{"formula": "RuAuP", "sg": "F-43m", "xc": "DFT-PBEsol", "formation energy [eV/atom]": 0.02}
{"formula": "CsRbIn2Br4", "sg": "C2", "case": "C2 atomic arrangement with 67% mixed pairs", "xc": "DFT-r2SCAN", "formation energy [eV/atom]": -1.46}
{"formula": "CaAu2", "sg": "P6/mmm", "xc": "DFT-r2SCAN", "formation energy [eV/atom]": -0.75}
{"formula": "BaLa4Y4", "sg": "I4/mmm", "xc": "DFT-PBEsol", "formation energy [eV/atom]": 0.08}
{"formula": "VCrPt6", "sg": "P4/mmm", "xc": "DFT (LDA)", "remark": "doubtful: it includes the strain energy of another functional's geometry", "formation energy [eV/atom]": -0.32}
{"formula": "Ba2Na2Te2Se", "sg": "C2/m", "xc": "DFT-HSE06", "formation energy [eV/atom]": -1.59}
{"formula": "Sn3SSeTe", "sg": "Imm2", "xc": "r2SCAN+rVV10+SOC", "remark": "doubtful: it includes the strain energy of another functional's geometry", "formation energy [eV/atom]": -0.36}
{"formula": "Mg3Hg2S4Se", "sg": "I-4m2", "xc": "DFT-HSE06", "formation energy [eV/atom]": -1.02}
{"formula": "β-TiCu3", "xc": "WC", "remark": "doubtful: it includes the strain energy of another functional's geometry", "formation energy [eV/atom]": -0.10}
{"formula": "MgCo4Ga3", "sg": "R-3m", "xc": "DFT-r2SCAN", "formation energy [eV/atom]": -0.15}
{"formula": "Hf4CuAg3Ge8", "sg": "I-42m", "xc": "BEEF-vdW", "remark": "doubtful: it includes the strain energy of another functional's geometry", "formation energy [eV/atom]": -0.24}
{"formula": "HfCo2Sn", "sg": "Pm-3m", "xc": "DFT-r2SCAN", "remark": "doubtful: it includes the strain energy of another functional's geometry", "formation energy [eV/atom]": -0.26}
{"formula": "V3MoC4", "sg": "Imma", "xc": "DFT-PBEsol", "formation energy [eV/atom]": -0.38}
{"formula": "CsZnBi", "sg": "P4/nmm", "xc": "DFT (LDA)", "formation energy [eV/atom]": -0.29}
{"formula": "Bi2Ta2O7", "sg": "Fd-3m", "xc": "mBEEF", "remark": "doubtful: it includes the strain energy of another functional's geometry", "formation energy [eV/atom]": -2.06}
{"formula": "Cu3Al2GaSe6", "sg": "C2", "xc": "r2SCAN+D3(BJ)", "formation energy [eV/atom]": -0.55}